Calculated properties

When monoclinic VLaKO4 (P21/m) is calculated with r²SCAN+rVV10, the ρ is 3.99 g/cc, the E_hull (compound itself excluded from the hull) is 197 meV/atom and the atomisation energy per atom is 5.92 eV/atom.
When AuBe (Pm-3m) is calculated with PBE, the ρ is 13.16 g/cc, the atomisation energy per atom is 3.51 eV/atom and the electronic density of states at the Fermi level N(EF) is 0.24 per eV per atom.
When HfOS (P213) is calculated with r²SCAN+rVV10, the ρ is 8.29 g/cc, the E_hull (compound itself excluded from the hull) is -19 meV/atom and the atomisation energy per atom is 7.06 eV/atom.
We ran r2SCAN on orthorhombic Ru2LaB2 (Fddd) (spin-paired calculation) and found that its ρ is 7.97 g/cc, its atomisation energy per atom is 6.37 eV/atom and its electronic density of states at the Fermi level N(EF) is 0.38 per eV per atom.
We ran r2SCAN on hexagonal NiCeGe (P63/mmc) and found that its ρ is 7.84 g/cc, its E_hull (compound itself excluded from the hull) is -37 meV/atom and its atomisation energy per atom is 4.92 eV/atom.
We ran r²SCAN+U on KCrBr2F2 (P2/c) and found that its ρ is 3.33 g/cc and its E_hull (compound itself excluded from the hull) is 55 meV/atom.
When tetragonal FeMo5B2 (I4/mcm) is calculated with r2SCAN, the ρ is 9.21 g/cc, the E_hull (compound itself excluded from the hull) is 91 meV/atom, the atomisation energy per atom is 5.84 eV/atom and the electronic density of states at the Fermi level N(EF) is 0.49 per eV per atom.
We ran r²SCAN+rVV10 on InAs and found that its ρ is 5.60 g/cc, its E_hull (compound itself excluded from the hull) is -274 meV/atom and its atomisation energy per atom is 3.21 eV/atom. Measurements on it find a density of 5.68 g/cm³ (300 K) and a cohesive energy of 3.1 eV per atom (298 K).
We ran r²SCAN+rVV10 on rhombohedral Cr3CNCl2 (R3m) and found that its ρ is 4.65 g/cc, its E_hull (compound itself excluded from the hull) is 68 meV/atom and its atomisation energy per atom is 4.60 eV/atom.
We ran r2SCAN on cubic CuNi6MnH (F-43m) and found that its ρ is 8.74 g/cc, its atomisation energy per atom is 4.20 eV/atom and its electronic density of states at the Fermi level N(EF) is 0.792 per eV per atom.
When cubic AgO2 (Pa-3) is calculated with PBE, the ρ is 5.95 g/cc, the E_hull (compound itself excluded from the hull) is 118 meV/atom, the atomisation energy per atom is 2.87 eV/atom and the electronic density of states at the Fermi level N(EF) is 0.54 per eV per atom.
When tetragonal InRh2U (I4/mmm) is calculated with r2SCAN, the ρ is 12.49 g/cc, the E_hull (compound itself excluded from the hull) is 34 meV/atom, the atomisation energy per atom is 5.27 eV/atom and the electronic density of states at the Fermi level N(EF) is 0.86 per eV per atom.
When hexagonal PbRh (P6/mmm) is calculated with r2SCAN, the ρ is 12.28 g/cc, the E_hull (compound itself excluded from the hull) is -25 meV/atom, the atomisation energy per atom is 4.28 eV/atom and the electronic density of states at the Fermi level N(EF) is 0.32 per eV per atom.
When trigonal TiBeN2 (P3m1) is calculated with r2SCAN, the ρ is 3.99 g/cc and the atomisation energy per atom is 5.94 eV/atom.
When tetragonal Ru5FeSc2B2 (P4/mbm) is calculated with r2SCAN, the ρ is 8.66 g/cc, the E_hull (compound itself excluded from the hull) is -13 meV/atom, the atomisation energy per atom is 6.17 eV/atom and the electronic density of states at the Fermi level N(EF) is 0.69 per eV per atom.
When La2Ni2O5 (Cmmm) is calculated with r²SCAN+U, the ρ is 7.03 g/cc and the E_hull (compound itself excluded from the hull) is 114 meV/atom.
We ran r²SCAN+rVV10 on orthorhombic BiLiCl4 (Cmmm) and found that its ρ is 3.84 g/cc, its E_hull (compound itself excluded from the hull) is 35 meV/atom and its atomisation energy per atom is 3.06 eV/atom.
We ran r²SCAN+U on Li5Ti3O8 (F222) and found that its ρ is 3.57 g/cc and its E_hull (compound itself excluded from the hull) is 2 meV/atom.
When V5O4F2 (P-3m1) is calculated with r²SCAN+U+rVV10, the ρ is 5.14 g/cc and the E_hull (compound itself excluded from the hull) is 35 meV/atom.
When trigonal Ge2As2Te5 (P-3m1) is calculated with r²SCAN+rVV10, the ρ is 6.31 g/cc, the E_hull (compound itself excluded from the hull) is 30 meV/atom and the atomisation energy per atom is 2.98 eV/atom. As measured, Ge2As2Te5 (P-3m1) has a density of 6.3 g/cm³ (trigonal, X-ray density).
When ZnMoO4 (P2/c) is calculated with r²SCAN+D4, the ρ is 5.78 g/cc and the E_hull (compound itself excluded from the hull) is -42 meV/atom. Measurements on ZnMoO4 (P-1) find a density of 4.34 g/cm³.
When triclinic AlFeSr2O5 (P1) is calculated with r²SCAN+U, the ρ is 4.75 g/cc.
When tetragonal CuPd2Ni (P4/nmm) is calculated with r2SCAN, the ρ is 10.55 g/cc and the atomisation energy per atom is 4.17 eV/atom.
When orthorhombic CoTiAs (Pnma) is calculated with PBE, the ρ is 7.42 g/cc, the E_hull (compound itself excluded from the hull) is 45 meV/atom, the atomisation energy per atom is 5.22 eV/atom and the electronic density of states at the Fermi level N(EF) is 0.22 per eV per atom.
When orthorhombic GaBaF5 (P212121) is calculated with r2SCAN, the ρ is 5.15 g/cc, the E_hull (compound itself excluded from the hull) is -77 meV/atom and the atomisation energy per atom is 4.85 eV/atom.
When monoclinic KAgHgC3N3 (C2/m) is calculated with r²SCAN+rVV10, the ρ is 4.23 g/cc, the E_hull (compound itself excluded from the hull) is 344 meV/atom and the atomisation energy per atom is 4.55 eV/atom.
We ran PBE on hexagonal LaLi (P-6m2) and found that its ρ is 3.99 g/cc, its E_hull (compound itself excluded from the hull) is 147 meV/atom, its atomisation energy per atom is 2.77 eV/atom and its electronic density of states at the Fermi level N(EF) is 0.97 per eV per atom.
When monoclinic V2CuNaO6 (C2/c) is calculated with r2SCAN, the ρ is 3.54 g/cc, the E_hull (compound itself excluded from the hull) is -4 meV/atom and the atomisation energy per atom is 5.35 eV/atom.
We ran r2SCAN on orthorhombic RhPt2PdO6 (Cmmm) and found that its ρ is 10.11 g/cc, its E_hull (compound itself excluded from the hull) is 114 meV/atom and its atomisation energy per atom is 4.38 eV/atom.
We ran r2SCAN on Na3Fe2S4 (C2/c) and found that its ρ is 2.76 g/cc, its E_hull (compound itself excluded from the hull) is -55 meV/atom and its atomisation energy per atom is 3.76 eV/atom. When Na3Fe2S4 (Pnma) is measured, the density is 2.71 g/cm³ (X-ray density, X-ray diffraction).
When hexagonal Y2LiB6 (P6/mmm) is calculated with r2SCAN, the ρ is 4.09 g/cc, the atomisation energy per atom is 5.63 eV/atom and the electronic density of states at the Fermi level N(EF) is 0.36 per eV per atom.
We ran r²SCAN+U+rVV10 on CsVF3 (P63/mmc) and found that its ρ is 4.53 g/cc and its E_hull (compound itself excluded from the hull) is 47 meV/atom.